1. GaAlN2 (Cm), -1% biaxial strain in the (010) plane: GGA-PBE maximum distance from Ga to its first-shell neighbors 1.964 Å, lattice strain perpendicular to the (010) planes 0.624 %
2. MnFePtCo5 (Pmmm), -1.2% uniaxial strain along [001]: GGA-PBEsol maximum distance from Co to its first-shell neighbors 2.628 Å, average transverse strain 0.244 %
3. WMo (Cmme), -0.8% biaxial strain in the (001) plane: SevenNet-0 (machine-learned potential) lowest zone-center optical phonon frequency (negative if imaginary) 59.72 cm⁻¹
4. TaSnSe4, 2D form, -1% biaxial strain in its plane: GGA-PBEsol electron work function 5.31 eV